DFT results

the reaction SiF2CH3* → SiFCH3* + F* on Si-terminated NbSi2(10-12) was studied in harmonic transition-state theory on r2SCAN+rVV10//rev-vdW-DF2 (remark: the same calculation in rev-vdW-DF2 missed its lab check on barriers), where its log10 of the forward rate constant in s⁻¹ (200 °C) equals 7.1, its log10 of the forward rate constant in s⁻¹ (300 °C) equals 8.1, its log10 of the forward rate constant in s⁻¹ (400 °C) equals 8.8 and its log10 of the backward rate constant in s⁻¹ (300 °C, per site at unit coverages) equals 10.4.
A H–Sn defect pair (H_i–Sn_Si) in diamond cubic Si (space group Fd-3m) (spin-polarized, total moment 1 μB at charge state 0 and 0 μB at charge state -1) was studied in DD-r2SCAN (remark: one charge is never the lowest (negative U)), where its mass-weighted displacement ΔQ between the charge states (0/-1) equals 1.58 amu^½ Å and its largest displacement of an atom between the charge states (0/-1) equals 0.12 Å.
the gas-phase silylation Rh(CH2CHCH2)3 + SiH4 → Rh(CH2CHCH2)2(SiH3) + CH3CHCH2 was studied in PBE0-D3(BJ)//ωB97X-D3(BJ) (remark: not checked against measurements), where its reaction enthalpy at 298 K equals -55.7 kJ/mol.
the dissociation of adsorbed cyclo[C(CH2CH3)(SiCl2)CHCHCHCH] into adsorbed EtCp and SiCl2 on the Ni-terminated δ-Ni2Si(100) surface (lattice parameters b < a < c) was studied in optB88-vdW//rev-vdW-DF2 (remark: not checked against measurements), where its reaction energy (each species adsorbed separately) equals -0.05 eV.
Zr5Sn3N (space group P63/mcm) (r2SCAN structure) was studied in GGA-PBEsol, where its mean Fermi velocity equals 3.13 ×10⁵ m/s.
the reaction MoOF4* + AlH3* → AlH3F* + MoOF3* on Mo(110) was studied in rev-vdW-DF2 (remark: a reactant or product has no intact minimum; further bonds break past the saddle), where its Mo-F distance in the transition state (breaking bond) equals 2.19 Å, its F-Al distance in the transition state (forming bond) equals 2.16 Å, its magnitude of the transition state's imaginary frequency (rigid slab) equals 155 cm-1, its net Bader charge on the adsorbate in the transition state equals -2.16 e and its zero-point correction to the forward barrier equals -0.03 eV.
Within HSE06 hybrid DFT, Pd13Tl9 (space group P-3m1) (r2SCAN structure) is found to have a mean Fermi velocity of 6.48 ×10⁵ m/s.
Within r2SCAN+rVV10, BMe3 adsorbed on α-cristobalite SiO2(101) with 2.4 OSiMe3 and 2.4 OH per nm² (molecular adsorption, coverage 0.61 nm⁻²) (remark: one of several forms of this termination) is found to have a deformation energy of the surface of 0.01 eV, a deformation energy of the adsorbate of 0.00 eV, an interaction energy of the deformed adsorbate and surface of -0.44 eV and a nonlocal dispersion term of the adsorption energy of -0.32 eV.